First-principles data

Crystal; Symmetry; System; Theory; Result; experimental value
MnNiP6 (manganese nickel phosphide); C2/m, #12; -; HSE06; calculated electronic band gap 0.00 eV; -
Zr-Mn-Fe compound Zr3MnFe8; R3m, #160; -; r2SCAN; atomic volume 14.3 Å^3/atom; -
Gd2Cu(SO4)2(TeO3)2; P-1, #2; -; r2SCAN+U; magnetization M 0.71 μB per atom; -
Ba2IrSi (barium iridium silicide); P-3m1, #164; -; r2SCAN; "color coordinate L* 72; a* 0.00; b* 4; C* 4"; -
Y-Fe-Al compound YFeAl; Amm2, #38; -; r2SCAN; "electron occupation of the 4d subshell per yttrium atom 2.2; centre of gravity of the occupied Y 4d states with respect to the Fermi energy -1.86 eV; electron occupation of the 3d subshell per iron atom 6.7; centre of gravity of the occupied Fe 3d states with respect to the Fermi energy -2.46 eV; electron occupation of the 3p subshell per aluminum atom 2.5; centre of gravity of the occupied Al 3p states with respect to the Fermi energy -2.65 eV"; -
CoNiCuGe2 (cobalt nickel copper germanide); Pmma, #51; -; r2SCAN; "electron occupation of the 3d subshell per cobalt atom 8.0; centre of gravity of the occupied Co 3d states with respect to the Fermi energy -2.11 eV; electron occupation of the 3d subshell per nickel atom 8.9; centre of gravity of the occupied Ni 3d states with respect to the Fermi energy -2.40 eV; electron occupation of the 3d subshell per copper atom 9.7; centre of gravity of the occupied Cu 3d states with respect to the Fermi energy -3.54 eV"; -
RbEuMnO3 (rubidium europium manganese oxide); Cmcm, #63; -; r2SCAN+U; magnetization M 0.00 μB per atom; -
Sr-La-Pt-Ga compound Sr2LaPt4Ga3; P-4m2, #115; -; r2SCAN; "interband ε2 at 3 eV 8.8; interband ε2 at 5 eV 7.2"; -
BaLa2F8 (barium lanthanum fluoride); C2/m, #12; -; r2SCAN shifted to the HSE06 gap; "static refractive index n(0) 1.55; high-frequency dielectric constant 2.41; index of refraction at 589 nm 1.56; static electronic birefringence 0.026; birefringence (λ = 589 nm) 0.027; Abbe value 93"; -
Na3AlSb2 (sodium aluminum antimonide); Ibam, #72; -; r2SCAN+rVV10; "average volume of sodium atoms by Bader partitioning 11.0 Å^3; average volume of aluminum atoms by Bader partitioning 11.4 Å^3; average volume of antimony atoms by Bader partitioning 60.4 Å^3"; -
Sr-Ag-Zn compound Sr6AgZn5; Cmmm, #65; -; r2SCAN; atomic volume 29.3 Å^3/atom; -
La6Ge3I5; C2/m; -; r2SCAN+rVV10; "elastic stiffness constant C44 23.3 GPa; elastic stiffness constant C55 10.9 GPa; elastic stiffness constant C66 17.1 GPa; elastic stiffness constant C15 3.8 GPa; elastic stiffness constant C25 -4.2 GPa; elastic stiffness constant C35 -3.5 GPa"; -
Mo-Fe-Rh compound MoFe4Rh; F-43m, #216; -; r2SCAN; "R(450 nm) 62 %; R(550 nm) 62 %; R(633 nm) 65 %; R(650 nm) 64 %"; -
Zr2TiN (zirconium titanium nitride); Immm, #71; -; r2SCAN; "real relative permittivity (n² − k²) at 633 nm 0.70; Im(ε) at 633 nm 22"; -
Hf2Zr3Sb3 (hafnium zirconium antimonide); P63/mcm, #193; -; r2SCAN; "mean atoms-in-molecules (AIM) charge on Hf 0.95 e; mean atoms-in-molecules (AIM) charge on Zr 1.10 e; mean atoms-in-molecules (AIM) charge on Sb -1.73 e"; -
Y-Ni-Cu compound Y3NiCu3; C2/m, #12; -; r2SCAN; "color coordinate L* 81; a* 1; b* 6; C* 6"; -
Ba2Sc2Bi2As (barium scandium bismuth arsenide); I4/mmm, #139; -; r2SCAN+rVV10; "real relative permittivity (n² − k²) at 633 nm 9.4; Im(ε) at 633 nm 12"; -
As2S5; C2/c; -; GW (G₀W₀@r2SCAN); calculated electronic band gap 2.41 eV; As2S5 (amorphous): optical gap = 2.2 eV (optical absorption edge)
FrIBr2; R-3m; -; r2SCAN+rVV10; ΔHf -1.11 eV per atom; -
TlCuUS3; Cmcm; -; r2SCAN; "U-projected spin moment magnitude from a calculation with spin-orbit coupling 1.81 Bohr magnetons; total ms (with SOC) 1.89 μB per formula unit"; -
Sc2GaGe (scandium gallium germanide); P21/m, #11; -; r2SCAN; average interband ε₂ between 800 and 2500 nm 21; -
Mg2Ir5GaSi2 (magnesium iridium gallium silicide); P4/mbm, #127; -; r2SCAN; "electron occupation of the 3p subshell per silicon atom 2.9; centre of gravity of the occupied Si 3p states with respect to the Fermi energy -5.33 eV"; -
Ca2Ni3Zn; P63/mmc; -; r2SCAN; "hyperbolic spectral bandwidth Δ(ħω) 0.00 eV; average interband ε₂ between 800 and 2500 nm 43"; -
C13H17NO3SSe2; P-1; -; HSE06; calculated electronic band gap 2.66 eV; -
Y-Ir-Zn compound Y2IrZn; Fm-3m, #225; -; r2SCAN; "electron occupation of the 4d subshell per yttrium atom 2.3; centre of gravity of the occupied Y 4d states with respect to the Fermi energy -2.33 eV; electron occupation of the 5d subshell per iridium atom 8.1; centre of gravity of the occupied Ir 5d states with respect to the Fermi energy -2.52 eV; electron occupation of the 3d subshell per zinc atom 9.9; centre of gravity of the occupied Zn 3d states with respect to the Fermi energy -7.51 eV"; -
PtGaTaO6 (platinum gallium tantalum oxide); P42nm, #102; -; r2SCAN; "average volume of platinum atoms by Bader partitioning 12.3 Å^3; average volume of gallium atoms by Bader partitioning 7.0 Å^3; average volume of tantalum atoms by Bader partitioning 9.0 Å^3; average volume of oxygen atoms by Bader partitioning 11.6 Å^3"; -
Y2IrPdC (yttrium iridium palladium carbide); P4/mmm, #123; 193Ir Mössbauer spectrum; r2SCAN; isomer shift (IS) at the Ir site relative to Ir metal 1.61 mm/s; -
CaAg2GeS4; I222; -; r2SCAN; r²SCAN energy gap without spin-orbit interaction 0.67 eV; -
C14 TaCo2; P63/mmc; -; r2SCAN with spin–orbit coupling; "magnetocrystalline anisotropy energy per unit volume -2.04 MJ/m³; magnetic anisotropy ΔE -0.25 meV per magnetic atom; magnetic polarization J (spin only) 0.96 T"; -
CoSbTe3; Pnma; 121Sb Mössbauer spectrum; r2SCAN+rVV10; "δIS (Sb, rel. to InSb) -4.61 mm/s; nuclear quadrupole coupling constant of antimony 6.54 mm/s; main component Vzz of the EFG tensor at Sb -14.9 ×10²¹ V/m²; ηQ(Sb) 0.42"; -
AgSi23 (silver silicide); Pm-3n, #223; -; r2SCAN; "nearest-neighbour spacing d(Si–Si) 2.36 Å; first-neighbor distance r(Ag–Si) 3.23 Å"; -
Li2S2; P42/mnm; -; r2SCAN; hole effective mass in the ab plane 0.67 m_0; -